{"formula": "HfAl2O5 (amorphous)", "case": "one triplet O2 molecule", "xc": "PBE0-D3(BJ) on r2SCAN+rVV10 geometries", "remark": "not checked against measurements; a learned potential made the glass; the search can miss sites where the gas takes an electron or reacts; in some cells the gas is partly an ion, which semilocal DFT favours, or some of the gas's spin passes to the glass", "E_sol (most stable site, vs. free gas, < 0 if bound, median of 5 cells) [eV]": 1.04}
{"formula": "amorphous GeS2", "case": "one CO2 molecule", "xc": "r2SCAN+rVV10", "remark": "not checked against measurements; a learned potential made the glass; in some cells a structure isn't fully relaxed", "E_sol (most stable site, vs. free gas, < 0 if bound, median of 5 cells) [eV]": -0.40, "energy of solution from the free gas into the most stable site, zero-point energy included (negative if bound, median of 5 simulation cells) [eV]": -0.38}